Within a mean-field microkinetic model on optB88-vdW//rev-vdW-DF2 (worse than guessing on published processes), thermal ALD of Ni on Ni(111) from NiCp2, then H2 (doses: 10 Pa for 2 s then 100 Pa for 10 s, with 5 s purges) (remark: this model missed its lab check; the model has no sink for the precursor's carbon, so any that stays limits growth; no growth of Ni, with solid C favoured; that may be false, as this functional puts deposition too far uphill) is found to have a net growth per cycle (GPC) of Ni at 100 °C of 0.11 atoms/nm².
Within r2SCAN+rVV10, HI/m-ZrO2(-111) (clean surface) (coverage 0.75 per nm², intact) (remark: at best metastable, as a reacted form is lower in r2SCAN+rVV10) is found to have a q_ads (Bader, net) of 0.04 e and a vacuum level shift ΔE_vac due to adsorption of -0.22 eV.
Within r2SCAN, silicon replacing germanium paired with yttrium replacing germanium in α-quartz GeO2 (charge -1, atom: Y with 4 O at 2.10 to 2.12 Å, part of the defect) is found to have a ground-state q_Bader(Y) of 2.24 e.
Pca21-phase Hf0.5Zr0.5O2 doped with 6.25% Al and 3.12% Ti (cation-site basis) and containing 1.56% compensating O vacancies (O-site basis) (stress-free, one quasi-random Zr15Hf14Al2TiO63 cell) was studied in r2SCAN+rVV10, where its volume per cation site equals 33.14 Å³ and its average polar anion displacement relative to the fluorite structure equals 0.229 Å.
Within r2SCAN, Zn and Zr co-doped wurtzite AlN (16.7% and 16.7% of cation sites, respectively) ((0001) film at -3% biaxial strain, one quasi-random Al32Zn8Zr8N48 cell, lowest unconstrained path found for polarization reversal in 48 formula units) (remark: not checked against measurements) is found to have a polarisation switching barrier of 59.7 meV per formula unit.
Within HSE06 on r2SCAN geometries, a Ga atom (bonded to 5 O; 2.40 Å from the defect) at interstitial H (charge +1; as a hydroxyl; nearest metals Ga at 2.4 Å, In at 2.6 Å, In at 2.7 Å, In at 2.9 Å and In at 3.1 Å) in amorphous In-Ga oxide (In:Ga = 3:1) (remark: such values missed their lab check; a learned potential made the glass) is found to have a ⁷¹Ga quadrupole coupling C_Q (eQV_zz/h) of 15.3 MHz.
Ti substituting for Ni at the Σ7 (321)[-111] symmetric tilt grain boundary in CsCl-type NiAl (one solute atom per 0.92 nm²) was studied in r2SCAN (remark: not checked against measurements), where its free-surface minus interface segregation energy per solute atom (Rice-Wang, negative = embrittling), with the most stable site on either fracture surface equals 0.20 eV, its change in ideal work of separation per area, solute in its most stable free-surface site on either side equals 0.03 J/m² and its E_seg^FS (substitutional in bulk NiAl → lowest-energy site on either fracture surface, negative = bound) equals -0.99 eV.
A Ga atom (neighbours O at 1.83, 1.84, 1.86 and 1.87 Å; nearest metal Ga at 3.06 Å; 2.59 Å from the defect) at interstitial H (charge 0; as unbonded H; nearest metals Zn at 2.4 Å, Ga at 2.6 Å, Ga at 2.7 Å, Ga at 2.7 Å and Ga at 2.8 Å) in amorphous GaZnO_x (Ga/Zn = 5/1) was studied in r2SCAN (remark: a learned potential made the glass; this method's Ga and In couplings were 30 to 70% too small in two measured radicals; the isotropic part lacks core polarization; this form is never the stable one in HSE06), where its ⁶⁹Ga Fermi-contact hyperfine constant equals -42.6 MHz, its ⁶⁹Ga principal hyperfine coupling (smallest in magnitude) equals -41.3 MHz, its ⁶⁹Ga HFC tensor principal value of intermediate magnitude equals -43.0 MHz and its principal value of A(⁶⁹Ga) with the largest magnitude equals -43.7 MHz.
Within r2SCAN ΔSCF on r2SCAN+rVV10 geometries, an F atom (in BF2; bonded to B, and to Hf of the surface) of reacted BF3 (split into BF2 (on Hf and O) and F (on Hf)) on bare m-HfO2(001) surface (coverage 0.95 per nm²) (remark: not checked against measurements; the surface is metastable, as it has a lower form; other products may be lower) is found to have a F 1s core-electron binding energy shift (ΔCEBE) relative to F bound to B in an isolated BF3 molecule of -2.76 eV, a ΔBE_initial(F 1s) vs. F bonded to B in BF3(g) of -0.22 eV and a F 1s core-level shift minus its initial-state part, relative to F bonded to B in gas-phase BF3 of -2.54 eV.
Within r2SCAN, F-43m CdTe containing 4.5×10²⁰ cm⁻³ of As_Te defects (3.12% of Te sites) (periodic array of neutral dopants, at the undoped r2SCAN+rVV10 lattice, no spin-orbit coupling) (remark: not checked against measurements) is found to have a hole–dopant coupling strength (RMS matrix element × cell volume, Δk = 0.48 Å⁻¹, 0.18 eV from the VBM) of 74 eV Å³.
Within RPBE at r2SCAN's lattice, silicon replacing arsenic paired with tellurium replacing arsenic in ZB AsGa (charge 0, Cs symmetry, local vibrational mode: the highest of 3) is found to have a harmonic vibrational frequency (64-site supercell, single k-point) of 411 cm⁻¹.
Within optB88-vdW//rev-vdW-DF2, Rh(hfac)(CO)2 adsorbed on Rh(111) precovered with 23.5 B per nm² (1.57 nm² cell, hfac: hexafluoroacetylacetonate) (remark: the same calculation in rev-vdW-DF2 missed its lab check on clean surfaces; the surface itself rearranges; the layer has a lower arrangement that the search missed; the search may have missed a lower arrangement of the layer) is found to have an E_ads (negative if bound) of -3.33 eV and a change in adsorption energy relative to the clean surface (positive = weaker binding) of 0.08 eV.
Within PBE0-D3(BJ)//ωB97X-D3(BJ), the gas-phase dissociative electron attachment e⁻ + As(OH)(OiPr)2 → As(OiPr)2 + OH⁻ (remark: not checked against measurements) is found to have a thermodynamic energy threshold E_thr at 0 K of 2.18 eV.
The reaction Al-O + NH3 → Al-NH2 + H-O of one molecule with one Al-O bond in amorphous LaAlO3 network (at one 1.79 Å bond picked as typical, with the attacked Al bonded to 4 O, and the leaving O to 2 Al and 1 La at angles of 93° and 126° to the bond) was studied in transition-state theory on r2SCAN+rVV10 (remark: not checked against measurements; a learned potential made the glass; other bonds change too; includes the molecule's move from another atom, where it may react more easily; the attacked bond doesn't fully break; no tunnelling or back reaction), where its log10 prefactor (s⁻¹, incl. ZPE term, 25 °C) equals 15.5, its log10 prefactor (s⁻¹, incl. ZPE term, 400 °C) equals 14.4 and its log10 prefactor (s⁻¹, incl. ZPE term, 900 °C) equals 14.2.
a Ga dangling bond (backed by three N) with added Br near the interface of SiO2 on the polar faces of GaN (0.7 Å into the GaN from interface 1, the Ga face, (0001), of GaN against SiO2) was studied in r2SCAN (remark: one site in one model; the site was built around H, so may be tight; a lower structure may be missing; the passivant doesn't stay bonded at the defect; the defect moves or rebonds away from this site; not checked against measurements), where its reaction energy ΔE of passivation by atom exchange with Br2 molecules, for a Fermi level in the middle of the GaN band gap (ΔE < 0 if exothermic) equals -0.92 eV and its passivation energy ΔE_pass with HBr as precursor and 1/2 H2 as by-product (negative = exothermic), EF at midgap of GaN equals -0.39 eV.
Within PBE0-D3(BJ) on r2SCAN+rVV10 geometries, the reaction Si-Si + NH3 → Si-NH2 + H-Si of one molecule with one Si-Si bond in silicon-rich hydrogenated amorphous silicon nitride (SiN:H) with 13% H (modelled as Si52N56H16) (lowest found in a search over such bonds) (remark: barely checked against measurements; the glass is a bond-switching model; probably about 0.2 eV too low, to judge by coupled cluster on molecules; a higher saddle may lie on the way) is found to have a TS energy (relative to the isolated molecule and bare glass) of 0.35 eV.
interstitial-type O defect near the boundary of non-crystalline Al2O3 on non-crystalline InGaZn4O7 (0.7 Å into the amorphous Al2O3 from interface 1, bonded to 1 Al + 3 Zn at charge +1, bonded to 1 Al + 1 Ga + 1 Zn at charge -2, Fermi level at the VBM of amorphous InGaZn4O7, against O2 molecules) was studied in HSE06 (remark: one site in one model; the defect moves or rebonds away from this site; not converged with the cell's size; its depth differs with its charge; not checked against measurements), where its defect formation energy in charge state +1 equals 0.32 eV.
Within PBEsol on HSE06 geometries, silver replacing aluminum in wurtzite AlN (charge -1, spin 1/2, about C3v symmetry, nucleus: Al with 4 N at 1.84 to 1.91 Å, 4.97 Å from the atom with the most spin, mean of 3 alike) is found to have an aluminum-27 nuclear quadrupole coupling eQV_zz/h of -3.27 MHz and a Voronoi atomic spin population ρ of 0.005 electrons.
Within RPBE ΔSCF on r2SCAN+rVV10 geometries, an O atom (bonded to C and Hf, and to Mo of the surface; one of 3 alike) of intact adsorbed Hf(OEt)4 on bare Mo(110) (coverage 0.65 per nm²) (remark: its lab check passed, but had no case like this) is found to have an O 1s binding energy (referenced to the Fermi level, calibrated to one measured line) of 531.44 eV.
Ga vacancy point defect near the junction of InP(001) and In0.5Ga0.5As lattice-coherent with it in the plane (5.2 Å into the In0.5Ga0.5As from interface 1, at a site bonded to 4 As) was studied in HSE06 (remark: one site in one model; the defect moves or rebonds away from this site; this method missed its lab check), where its isotropic part of the 69Ga hyperfine tensor at the atom with the largest spin, charge state 0 equals 1987.5 MHz.
the ligand-exchange pathway from TaCl5 + Ga(CH3)3 to Ta(CH3)Cl4 + Ga(CH3)2Cl in the gas phase was studied in r2SCAN-D4//ωB97X-D3(BJ) (remark: not checked against measurements), where its ΔH_rxn at 298 K equals -18.9 kJ mol⁻¹.
Within RPBE, isolated Al(ads) on biaxially strained Co(0001) (ε = −1.5%, compressive) is found to have a nearest-neighbor Co distance at the lowest-energy site of 2.42 Å, a height h at the preferred adsorption site, above the top atom of the clean surface of 1.94 Å, an atoms-in-molecules (AIM) charge at the lowest-energy site of 0.85 e, a size of the adatom's Hirshfeld spin moment at its lowest-energy binding site of 0.06 μB and an E_hcp − E_fcc of 0.024 eV.
The etch reaction ScF3(s) + 3 CH3SH(g) → Sc(SCH3)3(g) + 3 HF(g) of ScF3 (bulk) (space group Pm-3m) was studied in rev-vdW-DF2//r2SCAN+rVV10 (remark: only r2SCAN+rVV10 has a lab check's verdict), where its overall reaction energy per removed atom equals 6.11 eV.
Within PBEsol, CoFe (space group #221) (in shear on (112) along [-1-11], other stresses relaxed) is found to have an ε⊥ (normal to the slip plane) at shear strain γ = 1.4% of 0.3 %, an ε⊥ (normal to the slip plane) at shear strain γ = 3.5% of 0.7 %, an ε⊥ (normal to the slip plane) at shear strain γ = 7% of 1.4 %, an ε⊥ (normal to the slip plane) at shear strain γ = 10.5% of 2.1 %, an ε⊥ (normal to the slip plane) at shear strain γ = 14% of 2.9 % and an ε⊥ (normal to the slip plane) at shear strain γ = 17.5% of 3.6 %.